DFT results

| Compound | Space group | Method | Bulk modulus [GPa] |
|---|---|---|---|
| Ba2Ag2AsSb | P-6m2 | PET-MAD-S 1.6 (machine-learned potential) | 46 |
| CaSrO<sub>2</sub> | R-3m | r2SCAN meta-GGA | 104 |
| AlGa<sub>2</sub>InSb<sub>4</sub> | I-4 | PET-MAD-S 1.6 (machine-learned potential) | 47 |
| Rh<sub>2</sub>Zr | Fd-3m | DFT (PBEsol) | 224 |
| Cd4HgSSeTe3 | Cm | DFT (PBEsol) | 46 |
| PN2F5 | P1 | rVV10 | 7 |
| MgBa<sub>5</sub> | P-62m | DFT (PBEsol) | 9 |
| Al<sub>3</sub>Ir<sub>3</sub>Ti<sub>2</sub>HfMg<sub>3</sub> | Imm2 | PET-OMAD-S+D3(BJ) (machine-learned potential) | 157 |